DFT (PBE) gives Ge2 Se1 Sn2 Te3 (Cm) a lowest optical phonon at the zone centre (negative if imaginary) of 37.97 cm⁻¹. PET-OMAD-S (machine-learned potential) predicts that Mo6 W1 (C2/m) has a lowest optical phonon at the zone centre (negative if imaginary) of 151.7 cm⁻¹. DFT (PBEsol) gives As1 Ga3 P1 Sb1 (P3m1) a lowest optical phonon at the zone centre (negative if imaginary) of 46.18 cm⁻¹. PBE+D3(BJ) gives In4TeSeS2 (Cm) a lowest optical phonon at the zone centre (negative if imaginary) of 38.36 cm⁻¹. MACE-MPA-0 (machine-learned potential) gives ordered Sc0.6Al0.4N (Immm) a lowest optical phonon at the zone centre (negative if imaginary) of 97.87 cm⁻¹. DFT (PBEsol) predicts that Ni1 Pd1 Si2 (Pmn2_1) has a lowest optical phonon at the zone centre (negative if imaginary) of 109.7 cm⁻¹. SevenNet-0 (machine-learned potential) predicts that Bi1 Nb1 O8 Si2 (I-4m2) has a lowest optical phonon at the zone centre (negative if imaginary) of 96.35 cm⁻¹. PET-MAD-S 1.6+D3(BJ) (machine-learned potential) predicts that Al1 Ga2 In1 Sb4 (P3m1) has a lowest optical phonon at the zone centre (negative if imaginary) of 32.12 cm⁻¹. PET-OMat-S (machine-learned potential) gives In2 Ni1 (I4/mcm) a lowest optical phonon at the zone centre (negative if imaginary) of 64.12 cm⁻¹. PET-OMat-S (machine-learned potential) predicts that As1 Br1 Cr1 Cu1 (R3m) has a lowest optical phonon at the zone centre (negative if imaginary) of 27.22 cm⁻¹. PET-MAD-S 1.6 (machine-learned potential) gives ScBSe3 (I-4m2) a lowest optical phonon at the zone centre (negative if imaginary) of 42.26 cm⁻¹. Stillinger-Weber (force field) gives CdHgZnTe3 (Imm2) a lowest optical phonon at the zone centre (negative if imaginary) of 48.44 cm⁻¹.